First-principles data

| Crystal | Case | Method | Remark | Impurity segregation energy at its preferred segregation site, relative to its preferred site in bulk molybdenum (negative if bound) [eV] |
|---|---|---|---|---|
| Sn at the Σ3 CSL twist boundary on the (110) plane of bcc Mo | areal solute density 1.19 atoms/nm² | RPBE | the same calculation in r2SCAN missed its lab check | -0.13 |